Ti2Zr2BiSb in Cmcm by DFT-r2SCAN (remark: doubtful: the cell and its end members may not have kept one structure) → formation energy referenced to the I4/mmm phases of TiZrBi and TiZrSb 4.968 meV atom⁻¹